DFT results

With HSE06, we obtain for the (011̄5) surface plane of SrCaF₄ in R3̄m (terminated by F over Sr, from the bulk band edges) a VBM depth below vacuum of 8.6 eV.
With HSE06, we obtain for the (110) surface plane of HgZnSe₂ in Pna2₁ (terminated by Se over Zn, from the bulk band edges) a VBM depth below vacuum of 6.0 eV.
Calculations on the (010) surface plane of C₁₂H₁₀MgO₅S in C2/c (terminated by 2 H over C₂H₂, from the bulk band edges) with HSE06 yield a VBM depth below vacuum of 5.4 eV.
Calculations on the (010) surface plane of AgZnNiF₆ in C2/c (terminated by Zn over 2 F and NiF₂, from the bulk band edges) with HSE06 yield a VBM depth below vacuum of 7.9 eV.
With HSE06, we obtain for the (010) surface plane of Ag₅VS₄F₂ in Amm2 (terminated by Ag₂F over S, from the bulk band edges) a VBM depth below vacuum of 6.2 eV.
Calculations on the (001) surface plane of C₄H₁₂CaO₁₀ in P1̄ (terminated by O over H, from the bulk band edges) with HSE06 yield a VBM depth below vacuum of 7.8 eV.
With r²SCAN, we obtain for the (101) surface plane of BaCu₂O₃ in Cmmm (terminated by BaCu₂O₃ over BaCu₂O₃, from the bulk band edges) a VBM depth below vacuum of 4.0 eV.
With r²SCAN, we obtain for the (131̄) surface plane of AgPtF₅ in C2/c (terminated by a half layer of F over F, a half layer of F and F, from the bulk band edges) a VBM depth below vacuum of 7.6 eV.
Calculations on the (0001) surface plane of beta-tellurium trioxide (terminated by a half layer of O over Te, from the bulk band edges) with HSE06 yield a VBM depth below vacuum of 10.1 eV.
With r²SCAN, we obtain for the (100) surface plane of YWN₃ in P2₁/m (terminated by N over Y, from the bulk band edges) a VBM depth below vacuum of 5.1 eV.
With r²SCAN, we obtain for the (112̄0) surface plane of MgHgO₂ in R3̄m (terminated by MgHgO₂ over MgHgO₂, from the bulk band edges) a VBM depth below vacuum of 5.8 eV.
Calculations on the (010) surface plane of orthorhombic cesium calcium iodide (terminated by I over Ca, from the bulk band edges) with HSE06 yield a VBM depth below vacuum of 6.8 eV.